Computed values

Q: What does r²SCAN give for Sc₂Nb₄Ga₃C₃ (C2/c, no. 15)?
A: The electronic density of states at the Fermi level N(E_F) is 0.55 per eV per atom.

Q: What does r²SCAN give for Zr5RuCu4 (P4/mmm)?
A: The electronic density of states at the Fermi level N(E_F) is 0.58 per eV per atom.

Task: estimate the r²SCAN result for Fe₅Ga₂Si (I4/mmm, no. 139).
Answer: electronic density of states at the Fermi level N(E_F) 0.54 per eV per atom

Q: What does r²SCAN give for Co₈Pt₃ (C2/m, no. 12)?
A: The electronic density of states at the Fermi level N(E_F) is 0.79 per eV per atom.

Q: What does r²SCAN give for Co₅Ni₄ (I4/mmm, no. 139)?
A: The electronic density of states at the Fermi level N(E_F) is 0.87 per eV per atom.

Q: What does r²SCAN give for La₈RhIr₅ (I4̄, no. 82)?
A: The electronic density of states at the Fermi level N(E_F) is 0.65 per eV per atom.

Q: What does r²SCAN give for Ca₂CuSi (P2₁/m, no. 11)?
A: The electronic density of states at the Fermi level N(E_F) is 0.45 per eV per atom.

Q: What does r²SCAN give for Ru₂B₃ (P6₃/mmc, no. 194)?
A: The electronic density of states at the Fermi level N(E_F) is 0.19 per eV per atom.

Task: estimate the r²SCAN result for Sc₄FeTe (C2/c, no. 15).
Answer: electronic density of states at the Fermi level N(E_F) 0.48 per eV per atom

Task: estimate the r²SCAN result for Ca5Mg2In (Pbam).
Answer: electronic density of states at the Fermi level N(E_F) 0.76 per eV per atom

Task: estimate the r²SCAN result for SrLaAu (Cmcm, no. 63).
Answer: electronic density of states at the Fermi level N(E_F) 0.93 per eV per atom

Q: What does r²SCAN give for CaYAgIn (F4̄3m, no. 216)?
A: The electronic density of states at the Fermi level N(E_F) is 0.57 per eV per atom.

Q: What does r²SCAN give for TiW₄Si₁₀ (I4/mmm, no. 139)?
A: The electronic density of states at the Fermi level N(E_F) is 0.17 per eV per atom.

Task: estimate the r²SCAN result for Zr6RhSn2 (P-62m).
Answer: electronic density of states at the Fermi level N(E_F) 0.92 per eV per atom

Task: estimate the r²SCAN result for La₈RhGa₂ (C2/m, no. 12).
Answer: electronic density of states at the Fermi level N(E_F) 0.85 per eV per atom

Q: What does r²SCAN give for Sr2NiPtIn4 (Amm2)?
A: The electronic density of states at the Fermi level N(E_F) is 0.42 per eV per atom.

Task: estimate the r²SCAN result for PdIn₅ (Pmma, no. 51).
Answer: electronic density of states at the Fermi level N(E_F) 0.35 per eV per atom

Q: What does r²SCAN+rVV10 give for La₆SnGe₂Te₃ (C2/m, no. 12)?
A: The electronic density of states at the Fermi level N(E_F) is 0.11 per eV per atom.

Q: What does r²SCAN give for Y2Pd9Sn (P4/mmm)?
A: The electronic density of states at the Fermi level N(E_F) is 0.33 per eV per atom.

Q: What does r²SCAN give for FeIrSi (Pnma, no. 62)?
A: The electronic density of states at the Fermi level N(E_F) is 0.57 per eV per atom.

Q: What does r²SCAN give for Y₃Ru₃Al (Cmcm, no. 63)?
A: The electronic density of states at the Fermi level N(E_F) is 0.65 per eV per atom.

Task: estimate the r²SCAN+rVV10 result for Ba₂PbPaS₆ (P2₁/c, no. 14).
Answer: electronic density of states at the Fermi level N(E_F) 0.42 per eV per atom

Task: estimate the r²SCAN+rVV10 result for NiCrSe2 (P21/c).
Answer: electronic density of states at the Fermi level N(E_F) 0.16 per eV per atom

Q: What does r²SCAN give for Ag₇O₈(NO₃) (Fmm2, no. 42)?
A: The electronic density of states at the Fermi level N(E_F) is 0.40 per eV per atom.

Task: estimate the r²SCAN result for Cr₂As (P6̄2m, no. 189).
Answer: electronic density of states at the Fermi level N(E_F) 0.39 per eV per atom

Task: estimate the r²SCAN result for CoPd₂Se₄ (C2/m, no. 12).
Answer: electronic density of states at the Fermi level N(E_F) 0.43 per eV per atom

Q: What does r²SCAN give for LaCoAl5 (P4/mmm)?
A: The electronic density of states at the Fermi level N(E_F) is 0.26 per eV per atom.

Task: estimate the r²SCAN result for CrFe₂Ni₉ (P4/mmm, no. 123).
Answer: electronic density of states at the Fermi level N(E_F) 0.79 per eV per atom

Q: What does r²SCAN give for ErOs₂Si₂ (I4/mmm, no. 139)?
A: The electronic density of states at the Fermi level N(E_F) is 0.52 per eV per atom.

Q: What does r²SCAN give for La₂PdCu₃ (Fmmm, no. 69)?
A: The electronic density of states at the Fermi level N(E_F) is 0.74 per eV per atom.

Task: estimate the r²SCAN result for RhPdZnSn (I4̄m2, no. 119).
Answer: electronic density of states at the Fermi level N(E_F) 0.38 per eV per atom

Task: estimate the r²SCAN result for LaPd2 (Cmcm).
Answer: electronic density of states at the Fermi level N(E_F) 0.43 per eV per atom